Within r2SCAN+rVV10, monoclinic RbSe4Tl2U (P2/m) is found to have a ΔH$_{f}$ of -1.0 eV per atom.
bismuth zinc platinum oxide (Bi$_{2}$ZnPtO$_{6}$) (P2$_{1}$/c) was studied in r2SCAN, where its ΔH$_{f}$ equals -1.1 eV per atom.
Within r2SCAN+rVV10, SrCaMgAsP (Cmc2$_{1}$) is found to have a ΔH$_{f}$ of -1.3 eV per atom.
Within r2SCAN+rVV10, lanthanum yttrium selenide (La$_{4}$YSe$_{5}$) (I4/m) is found to have a ΔH$_{f}$ of -2.2 eV per atom.
K2CdGeTe4 (I-42m) was studied in r2SCAN+rVV10, where its ΔH$_{f}$ equals -0.7 eV per atom.
C$_{26}$H$_{37}$ClO$_{6}$SSi (P1) was studied in r2SCAN+rVV10, where its ΔH$_{f}$ equals -0.2 eV per atom.
Within r2SCAN+rVV10, C$_{8}$H$_{14}$N$_{18}$ (P2$_{1}$/c) is found to have a ΔH$_{f}$ of 0.2 eV per atom.
Within r2SCAN, intermetallic Zr$_{5}$TiCo$_{6}$ (C2/m) is found to have a ΔH$_{f}$ of -0.3 eV per atom.
Within r2SCAN, yttrium nickel ruthenium silicide (YNiRuSi$_{2}$) (I-4m2) is found to have a ΔH$_{f}$ of -0.9 eV per atom.
intermetallic Pd$_{4}$CuIn$_{3}$ (P4/mmm) was studied in r2SCAN, where its ΔH$_{f}$ equals -0.5 eV per atom.
intermetallic Y$_{5}$Ni$_{2}$Pd (I4/mcm) was studied in r2SCAN, where its ΔH$_{f}$ equals -0.4 eV per atom.
Ba4Y2Cu5PdO14 (Fmmm) was studied in r2SCAN, where its ΔH$_{f}$ equals -2.0 eV per atom.